compound  space group  case  method  remark  equilibrium activation energy of diffusion by vacancies, from its most stable site [eV]
Mo  Im-3m  dissolved Li  RPBE on r2SCAN geometries  the same calculation in r2SCAN missed its lab check on differences between solutes  3.97
Cu  Fm-3m  dissolved Hf  RPBE on r2SCAN geometries  the same calculation in r2SCAN missed its lab check on differences between solutes  1.39
Os  P63/mmc  dissolved Cu  DFT-r2SCAN  this method missed its lab check on differences between solutes  5.80
Zr  P63/mmc  dissolved Ni  PBEsol on r2SCAN geometries  the same calculation in r2SCAN missed its lab check on differences between solutes  2.81
Nb  Im-3m  Al in solid solution  optB86b-vdW on r2SCAN geometries  the same calculation in r2SCAN missed its lab check on differences between solutes  3.25
Ru  P6_3/mmc  Li in solid solution  PBEsol on r2SCAN geometries  the same calculation in r2SCAN missed its lab check on differences between solutes  4.83
Rh  Fm-3m  dissolved La  DFT-r2SCAN  this method missed its lab check on differences between solutes  2.70
Ti  P63/mmc  dissolved Al  PBEsol on r2SCAN geometries  the same calculation in r2SCAN missed its lab check on differences between solutes  3.04
W  Im-3m  Na in solid solution  RPBE on r2SCAN geometries  the same calculation in r2SCAN missed its lab check on differences between solutes  4.60
Ta  Im-3m  Mo in solid solution  DFT-r2SCAN  this method missed its lab check on differences between solutes  4.40
Hf  P6_3/mmc  Al in solid solution  RPBE on r2SCAN geometries  the same calculation in r2SCAN missed its lab check on differences between solutes  3.24
Re  P6_3/mmc  Al in solid solution  PBEsol on r2SCAN geometries  the same calculation in r2SCAN missed its lab check on differences between solutes  5.05